DFT results

When the reaction O-Hf(C5H5)(NMe2)2* + H → O-Hf(C5H5)(NMe2)* + HNMe2 (ligand's removal by a hydrogen atom; following O-H* + HfCp(NMe2)3 → O-Hf(C5H5)(NMe2)2* + HNMe2; the grafted Hf is bonded to one O of the surface) on α-cristobalite SiO2(101) with 4.9 single silanols per nm² (1.63 nm² cell) is calculated with ωB97M-V//r2SCAN+rVV10 (remark: not checked against measurements; other bonds change too), the reaction energy (from the separated reactants to the separated products) is -0.42 eV, the reaction energy (from the separated reactants to the adsorbed products, before desorption) is -1.62 eV and the desorption energy of the gaseous product is 1.19 eV.

We ran rev-vdW-DF2 on cyclic C(CH2CH3)CH2CH2CH2CH2CH2 adsorbed on the Mo(321) surface and found that its shortest bond from adsorbate C to surface Mo is 2.33 Å, its shortest bond from adsorbate H to surface Mo is 1.96 Å, its longest C-C bond length within the adsorbate is 1.54 Å and its longest C-H bond length within the adsorbate is 1.19 Å.

When Mg-substituted polar orthorhombic Hf0.5Zr0.5O2 with Mg on 3.12% of cation sites and 1.56% of the O sites vacant to compensate it ((001) film with εxx = εyy = -3% in the film plane, one Zr16Hf15MgO63 SQS supercell, homogeneous reversal via space group Pbcm, O atoms traversing the cation planes) is calculated with r2SCAN+rVV10, the volume per cation site (at the transition state) is 32.19 Å³ and the computed band gap (at the transition state) is 4.1 eV.

We ran PBEsol ΔSCF on r2SCAN+rVV10 geometries on a C atom (in C6H18HfN3; bonded to 3 H and N; one of 6 alike) of the adsorbed product of the step O-H* + Hf(NMe2)4 → O-Hf(NMe2)3* + HNMe2 on TiN(111), with a full layer of O in the places of the next N, and H on one O in three (coverage 1.08 per nm²) (remark: its lab check passed, but had no case like this; an idealized termination; the product may have lower forms; the hole is probably overscreened in this small cell) and found that its core-level C 1s binding energy (from the Fermi level, calibrated to one measured line) is 286.19 eV.

When an O atom (neighbours Ga at 1.91 Å (which has 4 O), Zn at 1.97 Å (4 O), Zn at 2.05 Å (5 O), In at 2.63 Å (6 O); 1.75 Å from the defect) at an O vacancy (charge +2; the missing O was bonded to 1 In, 1 Ga and 1 Zn; nearest metals Ga at 1.7 Å, Zn at 2.4 Å, In at 2.9 Å, Zn at 3.1 Å and In at 3.6 Å) in non-crystalline InGaZnO4 formed by cooling at 270 kelvin per picosecond is calculated with r2SCAN with a full core hole (remark: such values missed their lab check; a learned potential made the glass; the structure isn't a minimum in HSE06), the shift of the onset of the O K-edge absorption (relative to the same atom without the defect) is -0.61 eV and the shift of the centroid of the O K-edge absorption (relative to the same atom without the defect) is -0.48 eV.

We ran r2SCAN+rVV10 on the reaction MoCl5 → MoCl4* + Cl* at a full inhibitor layer of acetic acid (bound by AcOH → C2H3O2* + H*; 3.2 per nm²), less one molecule per cell, on clean (001) surface of C54-type TiSi2 (1.57 nm² periodic slab model) (remark: not checked against measurements; the slab has a lower form) and found that its transition-state energy (relative to the separated reactants) is -4.48 eV, its shift of the transition-state energy by the inhibitor (inhibited less uninhibited surface, each at its best site) is 2.77 eV and its reaction energy (from the separated reactants to the adsorbed products) is -5.01 eV.

When Sn5Li13 in P-3m1, no. 164 (r2SCAN-optimized geometry) is calculated with r2SCAN + Boltzmann transport with a constant relaxation time (remark: this method missed its lab check on Hall coefficients for a constant mean free path; so anisotropic that a polycrystal's value can lie far from the mean), the ordinary weak-field Hall coefficient at 295 K (negative if electron-like) (field along a) is 3.92 ×10⁻¹⁰ m³/C, the ordinary weak-field Hall coefficient at 295 K (negative if electron-like) (field along c) is 2.63 ×10⁻¹⁰ m³/C and the ordinary weak-field Hall coefficient at 295 K (negative if electron-like) (averaged over directions) is 3.49 ×10⁻¹⁰ m³/C.

We ran r²SCAN on a boron-on-magnesium substitution (B_Mg) in Al2MgO4 spinel in Fd-3m, no. 227 and found that its unpaired electrons (charge +1) is 0.0 and its unpaired electrons (charge 0) is 1.

We ran rev-vdW-DF2 on NH2 adsorbed on Hf/N-terminated HfN(100) (remark: the program warned about an electronic state) and found that its shortest bond from adsorbate N to surface Hf is 2.35 Å and its N-H bond length within the adsorbate is 1.03 Å.

When an additional N atom in a-Ti37Al27C36 (in one cell, at the highest saddle of the easiest endless path, with nearby atoms Al 1.84, Ti 2.01, Al 2.08, Ti 2.47 Å away) is calculated with r²SCAN (remark: a learned potential made the glass), the Bader charge of N is -2.16 e, the rough partial volume of N is 5.0 Å³ and the largest displacement of a host atom (one of C) is 0.32 Å.

When the reaction IrCp(CO)2* + O* → IrCp(CO)* + CO2* on Ir(211) is calculated with harmonic transition-state theory on RPBE//rev-vdW-DF2 (remark: a lower path, on which other bonds change too, may exist; only an estimate, as no saddle converged), the log10 of the backward rate constant in s⁻¹ (300 °C, per site at unit coverages) is -0.7.

When the reaction Hf(NMe2)4 → HfC8H24N4(H)* (in which the surface's O-H bond parts, with what it took from the surface in brackets; Hf(NMe2)4 = tetrakis(dimethylamido)hafnium) at a full inhibitor layer of pivalic acid (bound by tBuCOOH + OH* → C5H9O2* + H2O; 3.3 per nm²), less one molecule per cell, on amorphous HfO2 with 6.7 OH per nm² (1.19 nm² cell) is calculated with ωB97M-V//r2SCAN+rVV10 (remark: not checked against measurements; a product has no bond to the surface, and might desorb; one patch of a glass that a learned potential made), the reaction energy (from the separated reactants to the adsorbed products) is -0.72 eV.

When a vacancy of O in HfZrO4 in Pc (polar orthorhombic phase, Hf and Zr in alternate (001) planes, charge -1, spin 1/2, on the O site with 2 Hf and 2 Zr at a mean 2.19 Å, about C1 symmetry, nucleus: Zr with 6 O at 2.10 to 2.42 Å, with the most spin) is calculated with PBEsol on HSE06 geometries (remark: not checked against measurements; the sign means little, as η is near 1), the quadrupole coupling eQVzz/h of ⁹¹Zr is -16.2 MHz.

When B2H6 adsorbed on a-Si2N2O with NH2, OH and NH surface densities of 1.7, 3.4 and 3.4 nm⁻² (1.18 nm² surface unit cell, gas-phase pressure of 10 Pa) is calculated with transition-state theory on r2SCAN+rVV10 (remark: not checked against measurements; one patch of a glass that a learned potential made; the slab has a lower form), the log10 of the equilibrium fractional coverage by the intact molecule, ignoring reactions (250 °C) is -7.6.

When a C atom (in C6H15NSi; bonded to 3 H and C; one of 4 alike) of reacted SiH3(NiPr2) (split into C6H16NSi (on N and Ta) and H (on Ta)) on bare cubic TaN(100), distorted (coverage 0.65 per nm²) is calculated with r2SCAN ΔSCF on r2SCAN+rVV10 geometries (remark: not checked against measurements; the thin slab distorts; the surface is metastable, as it has a lower form; the slab is probably too thin, so it may be 0.4 eV off; other products may be lower), the initial-state part of the C 1s shift (relative to C bonded to 3 H and C in gaseous SiH3(NiPr2), after adding the adsorbate-free surface's work function) is 0.28 eV.

We ran r²SCAN on Hf in P63/mmc, no. 194 and found that its lattice constant a is 3.199 Å and its lattice constant c is 5.047 Å.